Simulation summary

With HSE06 ΔSCF on r2SCAN+rVV10 geometries, we obtain for an O atom (in C2H3O2; bonded to C; accepting 2 H bonds from O) of the adsorbed product of the step OH* + AcOH → OAc* + H2O on hydroxylated anatase TiO2(001), with 4.7 terminal OH per nm² (coverage 0.78 per nm²) (remark: not checked against measurements; the real surface's full reconstruction is left out; the product may have lower forms) a core-level O 1s binding-energy shift (relative to O bonded to C in gaseous AcOH) of -0.87 eV.

With r2SCAN ΔSCF, we obtain for an O atom (bonded to 3 Hf at 2.02 to 2.13 Å; 2.7 Å from the defect's centre; 4.5 Å into the monoclinic HfO2(010) from the electrode's outer plane) at interstitial C (2.1 Å into the monoclinic HfO2(010) from the electrode's outer plane) in a stack of monoclinic HfO2(010) between TiN(001) electrodes (remark: atoms' shifts narrowly missed their lab check; one small model of the interface; the stack has a lower, rebuilt form; includes a wider rearrangement of the stack; atoms move off their sites) a core-level O 1s binding-energy shift (relative to the same atom without the defect) of -1.19 eV.

Calculations on an O atom (neighbours Ga at 1.84 Å (which has 4 O), Ga at 1.91 Å (5 O), Ga at 1.98 Å (5 O)) in non-crystalline Ga-Zn oxide of metal composition Ga:Zn = 5:1 (defect-free, quenched sample 5) with LAK ΔSCF on r2SCAN geometries (remark: not checked against measurements; a learned potential made the glass) yield a core-level O 1s binding-energy shift (relative to its element's mean in the defect-free film) of -0.15 eV.

Calculations on an O atom (bonded to 2 Al at 1.85 to 1.90 Å and 1 Ga at 1.92 Å; 4.5 Å from the defect's centre; 0.8 Å into the amorphous Al2O3 from the interface at the Ga face (0001) of GaN) at an N vacancy (charge +1; 1.5 Å into the GaN from the interface at the Ga face (0001) of GaN) in a stack of Al2O3/GaN(0001) interface with HSE06 ΔSCF (remark: atoms' shifts narrowly missed their lab check; one small model of the interface; the glass has partly ordered; includes a wider rearrangement of the stack; atoms move off their sites) yield a core-level O 1s binding-energy shift (relative to the same atom without the defect) of 0.11 eV.

Calculations on an O atom (bonded to Ru, and to Ti of the surface; one of 2 alike) of intact adsorbed RuO4 on (111) surface of TiN with a full NH overlayer where the next nitrogen layer would lie (coverage 1.08 per nm²) with PBEsol ΔSCF on r2SCAN+rVV10 geometries (remark: not checked against measurements; an idealized termination; a bond of the surface opens) yield a core-level O 1s binding-energy shift (relative to O bonded to Ru in gaseous RuO4, after adding the adsorbate-free surface's work function) of -7.02 eV.

Calculations on an O atom (neighbours Ga at 1.83 Å (which has 4 O), In at 2.06 Å (5 O), In at 2.15 Å (5 O)) in non-crystalline In-Ga oxide of metal composition In:Ga = 1:2 (defect-free, quenched sample 5) with r2SCAN ΔSCF (remark: not checked against measurements; a learned potential made the glass) yield a core-level O 1s binding-energy shift (relative to its element's mean in the defect-free film) of 0.22 eV.

Calculations on a complex of an Y-for-Hf substitution and an O vacancy defect in ordered Hf0.5Zr0.5O2 in Pc (polar orthorhombic phase, Hf and Zr in alternate (001) planes, charge -1, on the O site with 2 Hf at 2.12 to 2.24 Å and 2 Zr at 2.15 to 2.26 Å, atom: O with 1 Zr at 2.05 Å, 1 Hf at 2.07 Å and 1 Y at 2.17 Å, 2.2 Å from the defect) with r2SCAN ΔSCF (remark: such values missed their lab check) yield a core-level O 1s binding-energy shift (relative to the same site in the perfect crystal) of -0.44 eV, a core-level O 1s binding-energy shift (relative to the mean over O's sites in the perfect crystal) of -0.66 eV, an initial-state part of the O 1s shift (relative to the same site in the perfect crystal) of -0.46 eV and a final-state (screening) part of the O 1s shift (relative to the same site in the perfect crystal) of 0.02 eV.

With HSE06 ΔSCF on r2SCAN geometries, we obtain for an O atom (neighbours Ga at 2.02 Å (which has 4 O), In at 2.17 Å (6 O), In at 2.23 Å (6 O), In at 2.23 Å (5 O); 2.44 Å from the defect) at an O vacancy holding one H (charge +1; as H on metal; the missing O was bonded to 2 In and 1 Ga; nearest metals Ga at 1.8 Å, In at 2.2 Å, In at 2.3 Å, In at 3.6 Å and Ga at 3.7 Å) in amorphous indium gallium zinc oxide with an atomic ratio of In:Ga:Zn = 3:2:1 (remark: not checked against measurements; a learned potential made the glass; without the cell's charged background, about 0.2 eV higher per unit of positive charge) a core-level O 1s binding-energy shift (relative to its element's mean in the defect-free film) of -0.40 eV.

Calculations on an O atom (bonded to 2 Si at 1.64 Å with an angle of 166°; 2.2 Å from the defect's centre; 0.4 Å into the amorphous Si4O5N2 from the interface) at an N vacancy (charge 0; spin moment 1 μB; 0.4 Å into the amorphous Si4O5N2 from the interface) in a stack of Si4O5N2 on Si(001) with HSE06 ΔSCF (remark: atoms' shifts narrowly missed their lab check; one small model of the interface; the mean of any spin-split line) yield a core-level O 1s binding-energy shift (relative to the same atom without the defect) of -0.06 eV.

With PBEsol ΔSCF on r2SCAN geometries, we obtain for a complex of a Li-for-Ga substitution and an O vacancy defect in beta-gallium sesquioxide in C2/m (charge 0, on the O site with 3 Ga at 1.84 to 1.94 Å and the Ga site with 4 O at 1.84 to 1.87 Å, atom: O with 2 Ga at 1.78 to 1.85 Å and 1 Li at 1.79 Å, 1.8 Å from the defect) (remark: such values missed their lab check) a core-level O 1s binding-energy shift (relative to the same site in the perfect crystal) of -1.26 eV and a core-level O 1s binding-energy shift (relative to the mean over O's sites in the perfect crystal) of -1.15 eV.

Calculations on an O atom (bonded to 3 Zr at 2.06 to 2.13 Å; 3.1 Å from the defect's centre; 5.5 Å into the amorphous Hf0.5Zr0.5O2 from the interface) at interstitial H (charge -2; spin moment 1 μB; 4.5 Å into the amorphous Hf0.5Zr0.5O2 from the interface) in a stack of bilayer of a-Hf0.5Zr0.5O2 on top of a-SiO2 with r2SCAN ΔSCF on HSE06 geometries (remark: atoms' shifts narrowly missed their lab check; one small model of the interface; the mean of any spin-split line; includes a wider rearrangement of the stack) yield a core-level O 1s binding-energy shift (relative to the same atom without the defect) of -0.10 eV.

Calculations on an O atom (neighbours In at 2.07 Å (which has 5 O), In at 2.12 Å (5 O), In at 2.17 Å (6 O), In at 2.29 Å (5 O); 2.72 Å from the defect) at interstitial H (charge -1; as H on metal; nearest metals In at 1.7 Å, In at 3.1 Å, In at 3.1 Å, In at 3.2 Å and In at 3.5 Å) in amorphous In2O3 with LAK ΔSCF on r2SCAN geometries (remark: not checked against measurements; a learned potential made the glass; usually not the lowest form at this charge; includes a lasting rearrangement of the glass; without the cell's charged background, about 0.2 eV higher per unit of positive charge) yield a core-level O 1s binding-energy shift (relative to its element's mean in the defect-free film) of -0.37 eV.